{"compound": "cerium cadmium chloride CeCdCl6", "space_group": "C2/m, #12", "method": "r2SCAN+rVV10", "theoretical VBM–CBM gap [eV]": 1.59}